First-principles data

crystal	space group	case	functional	remark	result
Zn3TeS2	I212121	+3% biaxial strain in the (001) plane	LDA	-	average volume per atom 20 Å^3/atom
ZnSnBi2	I-42d	uniaxial strain ε = -1.5% along [001]	MS-PBEl	-	theoretical bandgap 0.0 eV
GaTaO4	C2/m	-	r2SCAN	-	theoretical Eg^dir 4.979 eV
ordered Ge0.5Si4.5C	Pmm2	-	HSE06	-	incompressibility 121 GPa
Li2Mg2InGaO6	C2	-	rev-vdW-DF2	doubtful: it includes the strain energy of another functional's geometry	ΔHf -2.3 eV per atom
Cd2SiGeP4	I-4	-	PBEsol	-	CBM effective mass 0.24 m0
NiIn	P6/mmm	cell parameters taken from CuIn	HSE06	-	total magnetic moment per atom 0.0 μ_B/atom
Ca2HfZrN4	P2/m	-	PET-OMat-S (machine-learned potential)	-	incompressibility 161 GPa
MgInF6	Fm-3m	-	PBEsol	-	min. optical phonon freq. at Γ (imag. as negative) 38.95 cm^-1
Zr4C2SSe	P-6m2	-	MACE-MPA-0 (machine-learned potential)	-	Hill shear modulus 99.18 GPa; E_Hill 247.1 GPa; elastic stiffness coefficient c11 291.9 GPa; elastic stiffness coefficient c12 90.16 GPa; elastic stiffness coefficient c13 103.1 GPa; elastic stiffness coefficient c33 281.9 GPa
Ni5SiAs	P4/mmm	cell parameters taken from Ni5GaAs	optB86b-vdW	-	N(E) within ~0.2 eV of EF 0.614 states/eV per atom
NbRhSb	F-43m	-	PBEsol+DMFT	-	theoretical bandgap 0.0 eV
NaBaOH	P4/nmm	-	PBEsol	doubtful: the cell is unstable against strain in DFT	elastic stiffness coefficient c11 -673.6 GPa; elastic stiffness coefficient c12 784.0 GPa; elastic stiffness coefficient c13 18.48 GPa; elastic stiffness coefficient c33 75.59 GPa; elastic stiffness coefficient c44 21.21 GPa
MgHfN2	R-3m	-0.5% uniaxial strain along [0001]	DD-PBE0	-	theoretical Eg^dir 3.292 eV
C40 TaGe2	-	-	HSE06	-	N(E) within ~0.4 eV of EF 0.263 states/eV per atom
YSc2AlN4	R3m	-	MACE-MPA-0+D3(BJ) (machine-learned potential)	without LO-TO splitting	highest Γ-point phonon frequency 675 cm^-1